## aqueous conversion of [CeF3(H2O)4] (distorted pentagonal bipyramidal, doublet) to [CeF3(H2O)3] (octahedral, doublet), mass-balanced with liquid-phase water
ωB97M-V/SMD//B3LYP-D4 with no outer waters results
remark: not checked against measurements
ΔG° at 25 °C: -4.1 kJ mol⁻¹